First-principles data

Compound & Case & Functional & Remark & C_Q (e²qQ/h) of ⁷¹Ga [MHz] \\
\hline
InGaZnO$_{4}$ in the amorphous phase & Ga atom (bonded to 4 O at 1.82 to 1.94 Å), quenched sample no. 4, free of defects & LAK on r2SCAN geometries & such values missed their lab check; a learned potential made the glass & 24.7 \\